First-principles data

According to GGA-PBEsol, MgSiO3 in No. 14 (+2% biaxial strain in the (100) plane) has an energy relative to the unstrained cell of 4.290 meV/atom and a mean in-plane stress, positive in tension of 3.076 GPa. At the rev-vdW-DF2 level, Bi2Sb2SeTe5 in No. 8 (+3% shear strain between [100] and [010]) shows an energy relative to the unstrained cell of 2.490 meV/atom and a shear stress of 0.811 GPa. According to rSCAN, TlAlPo2 in No. 140 (+3% biaxial strain in the (001) plane) has an energy relative to the unstrained cell of 7.415 meV/atom and a mean in-plane stress, positive in tension of 1.121 GPa. At the r²SCAN+D3(BJ) level, TiPt2Se3Te3 in No. 157 (+2.4% biaxial strain in the (0001) plane, other dimensions held) shows an energy relative to the unstrained cell of 11.76 meV/atom and a mean in-plane stress, positive in tension of 3.124 GPa. According to MACE-MPA-0 (machine-learned potential), InMnVF6 in No. 149 (-3.6% uniaxial strain along [11-20], other dimensions held) has an energy relative to the unstrained cell of 5.538 meV/atom and a uniaxial stress, positive in tension of -2.726 GPa. According to PET-MAD-S 1.6 (machine-learned potential), Na2FeC5N6H4O3 in Pnnm (-3% biaxial strain in the (001) plane) has an energy relative to the unstrained cell of 2.761 meV/atom and a mean in-plane stress, positive in tension of -1.146 GPa. According to GGA-PBEsol, SiO2 in No. 230 (+0.75% biaxial strain in the (111) plane) has an energy relative to the unstrained cell of 0.792 meV/atom and a mean in-plane stress, positive in tension of 1.020 GPa. According to GFN1-xTB (tight binding), TiCo2NiSi5 in No. 156 (+1.6% uniaxial strain along [11-20], other dimensions held) has an energy relative to the unstrained cell of 2.423 meV/atom and a uniaxial stress, positive in tension of 3.197 GPa.